| formula | symmetry | method | remark | result | lab value |
|---|---|---|---|---|---|
| alpha′-gallium sesquisulfide | #9 | r2SCAN+D4 | the highest polar mode's | ωTO(Γ) 408 cm⁻¹ | Ga2S3 (γ, F-43m): zone-centre TO phonon 9.45 THz, or 315 cm⁻¹ (298 K, infrared reflectivity) |
| tetragonal yttrium orthophosphate | - | PBE | the highest polar mode's | ωTO(Γ) 1010 cm⁻¹ | - |
| rock-salt sodium fluoride | #225 | PBE | - | ωTO(Γ) 224 cm⁻¹ | zone-centre TO phonon 239 cm⁻¹ (table mostly at 300 K) |
| calcia | - | AM05 | - | ωTO(Γ) 263 cm⁻¹ | zone-centre TO phonon 295 cm⁻¹ |
| tetragonal Na3PS4 | P-421c | HSEsol | the highest polar mode's | ωTO(Γ) 583 cm⁻¹ | - |
| RbClO3 | R3m | r2SCAN+rVV10 | the highest polar mode's | ωTO(Γ) 942 cm⁻¹ | - |
| xenotime erbium orthophosphate | - | r²SCAN | the highest polar mode's | ωTO(Γ) 1061 cm⁻¹ | - |
| trigonal dilithium hexafluorozirconate | - | r2SCANh | the highest polar mode's | ωTO(Γ) 499 cm⁻¹ | - |
| terbium orthophosphate | #141 | r²SCAN | the highest polar mode's | ωTO(Γ) 1055 cm⁻¹ | - |
| rock-salt rubidium chloride | #225 | revPBE+D3 | - | ωTO(Γ) 109 cm⁻¹ | zone-centre TO phonon 118 cm⁻¹ (single crystal, far-infrared absorption) |
| rock-salt CaSe | Fm-3m | PBE | - | ωTO(Γ) 169 cm⁻¹ | zone-centre TO phonon 168 cm⁻¹ |
| diamond cubic Si | Fd-3m | OFR2 | - | ωTO(Γ) 514 cm⁻¹; wavenumber of the LO mode at the zone centre 514 cm⁻¹ | zone-centre TO phonon 520 cm⁻¹ (bulk, zero pressure, Raman), zone-centre LO phonon 520.2 cm⁻¹ (TO and LO equal, Raman) |
| alpha-calcium difluoride | - | r2SCAN+D3 | - | ωTO(Γ) 269 cm⁻¹ | zone-centre TO phonon 261 cm⁻¹ |
| zinc-blende aluminium nitride | - | r2SCAN0 | - | ωTO(Γ) 680 cm⁻¹ | zone-centre TO phonon 655 cm⁻¹ (zincblende) |
| 3R-LaCuO2 | - | PBE+D3 | the highest polar mode's | ωTO(Γ) 603 cm⁻¹ | - |
| nantokite (cuprous chloride) | - | r2SCAN+rVV10 | - | ωTO(Γ) 167 cm⁻¹ | zone-centre TO phonon 181 cm⁻¹ (single crystal) |